Crystal & Symmetry & Case & Method & Result \\
\hline
NiSi & Pmmn & (100) surface, 13.3 Å film & r²SCAN & average distance from each atom to its closest neighbor 2.300 Å; film thickness (nucleus to nucleus) 11.83 Å; shortest interatomic distance 2.229 Å \\
fcc In & - & (001) facet, 14.4 Å film & GGA-PBE & electronic density of states near the Fermi level (within about 0.2 eV) 0.424 states/eV per atom \\